First-principles data

formula	symmetry	system	functional	remark	result
SiH3 adsorbed on Ni/Si-terminated NiSi(111) precovered with 1.9 (EtCp) per nm²	-	1.54 nm² cell	r2SCAN+rVV10//rev-vdW-DF2	the same calculation in rev-vdW-DF2 missed its lab check on clean surfaces	reaction energy of formation from gaseous SiH4 and gaseous H2 -0.95 eV
HZO	Pc, No. 7	gallium–lanthanum complex (Ga(Hf)–La(Hf)), polar orthorhombic phase, Hf and Zr in alternate (001) planes, charge -2	r2SCAN	-	average partial charge from Bader analysis of 2 oxygen atoms 4.1 Å away from the defect center -1.35 e; Bader charge on a single Zr atom at 4.8 Å from the defect centre 2.67 e
amorphous SiBCN network in which 8% of the atoms are hydrogen (simulation cell Si28B24N54C8H10)	-	reaction Si-C + CH3OH → Si-OCH3 + H-C of one molecule with one Si-C bond, at one 1.9 Å bond picked as typical, with the attacked Si bonded to 2 N and 2 C, and the leaving C to 2 B and 2 Si at angles of 95°, 115° and 130° to the bond	r2SCAN on r2SCAN+rVV10 geometries	not checked against measurements; the glass is a bond-switching model; other bonds change too; this glass's gap and easiest reactions may be those of defects	insertion energy of the intact molecule from the gas phase to a site beside the bond in the empty glass 1.11 eV
aluminum nitride	-	carbon–gallium complex (C(N)–Ga(Al)), charge -1, atom: Ga with 1 C at 1.92 Å and 3 N at 1.98 to 1.99 Å, part of the defect	PBEsol ΔSCF on r2SCAN geometries	such values missed their lab check, which had only other elements	Ga 2p core-level shift with respect to Ga_Al in the 0 charge state -1.08 eV
gaseous SnHMe	-	name: hydrido(methyl)tin	G0W0@ωB97X-D3(BJ)//ωB97X-D3(BJ)	not checked against measurements	EB of occupied level 2 (numbered from the HOMO, degenerate levels grouped) 10.3 eV; EB of occupied level 3 (numbered from the HOMO, degenerate levels grouped) 14.0 eV; EB of occupied level 4 (numbered from the HOMO, degenerate levels grouped) 15.1 eV; EB of occupied level 5 (numbered from the HOMO, degenerate levels grouped) 22.0 eV
reaction Ir(MeCp)(chd)* + H* → Ir(chd)* + MeCpH* on Ir(100)	-	MeCpH: 1-methylcyclopentadiene, chd: 1,3-cyclohexadiene	rev-vdW-DF2	the saddle is only one stage's, and another may be higher; the barrier may be far too high, as the path may not begin at the reactant's lowest pose; DFT didn't follow the whole path	breaking Ir-C bond distance at the TS 2.42 Å; C···H distance in the TS geometry (bond making) 1.10 Å; imaginary frequency of the transition state (magnitude, rigid slab) 88 cm⁻¹; net Bader charge of the adsorbate at the transition state 0.17 e; ZPE correction to Ea,fwd 0.12 eV
the reaction Pt(CH2CHCH2)(CH2CHCH)* → Pt(CH2CHCH2)* + CH2CHCH* on Pt(111)	-	-	RPBE//rev-vdW-DF2	this method puts whole depositions too far uphill	surface reaction energy ΔE, each adsorbate in its own cell -0.13 eV
hydroxylated α-Al2O3(0001), with 15.3 bridging OH per nm²	-	surface O atom (bonded to 2 Al, and to W of the adsorbate; accepting an H bond from O; level with the adsorbate-free surface's top heavy atom) beside the adsorbed product of the step O-WCl4* + H2O → O-WCl3(OH)* + HCl (earlier: WCl5 binds at O-H and loses Cl as HCl), coverage 0.73 per nm²	PBEsol ΔSCF on r2SCAN+rVV10 geometries	its lab check passed, but had no case like this; the product may have lower forms	binding energy Eb of the oxygen 1s level with respect to the vacuum level of the surface without adsorbates (calibrated to one measured line) 534.63 eV; ΔBE(O 1s) vs. the substrate peak 0.29 eV
amorphous Ga-Zn oxide (Ga:Zn = 5:1)	-	O atom (neighbours Ga at 1.84 Å (which has 4 O), Zn at 2.04 Å (3 O), Zn at 2.06 Å (4 O), Zn at 2.10 Å (5 O); 2.65 Å from the defect) at an O vacancy (charge 0; the missing O was bonded to 1 Ga and 2 Zn; nearest metals Ga at 1.5 Å, Zn at 1.6 Å, Zn at 2.5 Å, Ga at 3.2 Å and Ga at 3.5 Å), 1 eV broadening, energy scale calibrated to ZnO's measured peak	LAK with a full core hole on r2SCAN geometries	not checked against measurements; a learned potential made the glass	X-ray absorption cross-section σ at O K-edge peak 1 of 5 1.01 Mb; cross section at the 2nd of 5 maxima in the O K-edge NEXAFS 1.00 Mb; σ_abs at the 3rd of 5 O K-edge peaks 0.73 Mb; cross section at the 4th of 5 maxima in the O K-edge XANES 0.62 Mb; cross section at the 5th of 5 maxima in the O K-edge XANES 0.35 Mb
4H-silicon carbide	P6_3mc, No. 186	iron at the silicon position, on the hexagonal site of Si, net spin 3 μB at charge +1 and 4 μB at charge 0	r2SCAN	the spin is unsure; a lower electronic state was found; the carrier changes its orbital on the way; from an extrapolated curve; such barriers missed their lab check, and real ones can be far lower	classical hole capture barrier at charge 0 from the configuration coordinate diagram 0.03 eV
amorphous TiSi2O6	-	one CH4 molecule	PBE0-D3(BJ) on r2SCAN+rVV10 geometries	not checked against measurements; a learned potential made the glass; in some cells counted from a lower form of the glass	insertion energy at the most favorable site (from the gas phase, negative when bound, median across 5 cells) -0.33 eV
amorphous indium gallium zinc oxide with an atomic ratio of In:Ga:Zn = 5:1:3	-	O atom (bonded to 4 In at 2.14 to 2.38 Å), defect-free, quenched sample 5	r2SCAN with semicore states	such values missed their lab check; a learned potential made the glass	¹⁷O quadrupole coupling constant (C_Q) 1.37 MHz
aqueous-phase HCl attack that cleaves the Ge–O bond of the Ge-silicate model cluster GeF3-OSi(OH)3	-	3 further explicit waters, etchant at 1 mol/L, its parts already together, associative path	PBE0-D3(BJ)/SMD//B3LYP-D4	this method missed its lab check; in ωB97M-V/SMD it lies below a neighboring minimum, so is no barrier from that side	relative Gibbs energy of the third transition state (hydrogen transfer, 25 °C, separated reactants = 0) -26.7 kJ/mol; G(TS4) − G(separated reactants) for H transfer at 25 °C -16.2 kJ/mol
reaction Ti(CH3)2(Cp)* → Ti(CH3)(Cp)* + CH3* on Si-terminated TiSi(210) (axes b < c < a)	-	-	rev-vdW-DF2	-	breaking Ti-C bond distance at the TS 2.88 Å; imaginary frequency of the transition state (magnitude, rigid slab) 106 cm⁻¹; net Bader charge of the adsorbate at the transition state -0.38 e; ZPE correction to Ea,fwd -0.04 eV
α-cristobalite SiO2(101) with a single-silanol surface concentration of 4.9 × 10¹⁴ cm⁻²	-	reaction O-InMe(dmp)* + H2O → O-In(OH)(dmp)* + CH4 (co-reactant's ligand exchange; following O-H* + InMe2(dmp) → O-InMe(dmp)* + CH4; the grafted In is bonded to one O of the surface; dmp = 3-dimethylaminopropyl), 1.63 nm² cell	r2SCAN+rVV10	-	ε_HOMO of the product slab relative to the vacuum level after removal of any volatile product -6.11 eV; lowest unoccupied energy level of the product slab with respect to vacuum, without any gaseous by-product -1.04 eV; outward dipole of the supercell after the reaction and removal of any gaseous by-product, minus that of the pre-reaction surface 0.23 e Å
Ni atom dissolved interstitially in amorphous La2Si2O7	-	Fermi level at mid-gap	DD-PBE0 on r2SCAN geometries	not checked against measurements; a learned potential made the glass	preferred charge state 2 e